FrNa2AsS4 (I-42m); r2SCAN; me*: 0.90 m₀